{"compound": "SiO2", "space_group": "C2/c", "system": "Nb substituting for Si (site 1 of 2), 1 in 18", "method": "r²SCAN", "substitution energy [eV]": 2.67}